Simulation summary

With DFT-PBEsol, we obtain for MgCu2Zn4 [I4/mmm] a cell volume per atom of 14 Å³/atom.
With DFT-HSE06, we obtain for Fr$_2$NbSeI$_5$ [I4mm, #107] a cell volume per atom of 46 Å³/atom.
With DFT-HSE06, we obtain for Nb$_3$Mo$_4$Cu [I4/mmm, #139] a cell volume per atom of 16 Å³/atom.
With rev-vdW-DF2, we obtain for Co$_2$Al$_3$ [I4/mmm, #139] a cell volume per atom of 12 Å³/atom.